First-principles data

compound  space group  case  theory  total spin moment per cell [Bohr magnetons]  max. atomic spin moment m_s [Bohr magnetons]
Sc2I3  C2/m  Ti_Sc defect (4-fold site), with 8.33% titanium  r2SCAN+D3(BJ)  1  1.133